First-principles data

With PBEsol on HSE06 geometries, we obtain for Ca on Hf's site next to interstitial Li in monoclinic HfO2 (P21/c) (charge 0, spin 1/2, about C1 symmetry, nucleus: O with 3 Hf at 2.11 to 2.15 Å and 1 O at 2.29 Å, 2.29 Å from the atom with the most spin) (remark: this charge is never the stable one) an isotropic ¹⁷O hyperfine coupling a of -35.4 MHz, an axial ¹⁷O hyperfine coupling b (A∥ = a + 2b) of -54.9 MHz, a quadrupole coupling eQVzz/h of ¹⁷O of -5.33 MHz and a net spin on the atom (in its Voronoi cell) of 0.352 electrons.

With HSE06, we obtain for a complex of a La substitutional on Al and the O self-interstitial (La_Al–Oᵢ) in α-alumina (R3̄c) (charge +1, spin 1/2, about C1 symmetry, nucleus: O with 4 Al at 1.82 to 1.99 Å, 2.96 Å from the atom with the most spin) an isotropic ¹⁷O hyperfine coupling a of -2.71 MHz, an axial ¹⁷O hyperfine coupling b (A∥ = a + 2b) of -2.01 MHz, a quadrupole coupling eQVzz/h of ¹⁷O of 2.67 MHz, a field-gradient asymmetry η of 0.12, a net spin on the atom (in its Voronoi cell) of 0.009 electrons and a net p spin on the atom (in its PAW sphere) of 0.008 electrons.